Computed values

## VSnS3Se (space group P3m1)
MS-PBEl results
theoretical band gap: 0.00 eV

## YCaSb (space group P4/nmm), on the lattice of CaScSb
rev-vdW-DF2 results
theoretical band gap: 0.00 eV

## magnesium orthotitanate (Mg2TiO4) (space group C2/m), on the lattice of Mg2ZrO4
GW (G₀W₀@r²SCAN) results
theoretical band gap: 4.53 eV

## TaMo5 (space group P2/m), +2% uniaxial strain along [100]
PBEsol results
remark: doubtful: it relaxed to a cell whose proportions differ from the given one's by over 8%
theoretical band gap: 0.00 eV

## CsRbLi2Sn2S4 (space group Cm)
HSE06 results
remark: doubtful: it relaxed to a cell whose proportions differ from the given one's by over 8%
theoretical band gap: 2.08 eV

## CIN (space group R3m), at 2 GPa
HSE06+D3 results
theoretical band gap: 5.43 eV

## GaIn2AsSb2 (space group Cm)
PBEsol results
theoretical band gap: 0.00 eV

## B3As2Sb (space group Imm2)
DD-r²SCANH results
theoretical band gap: 1.47 eV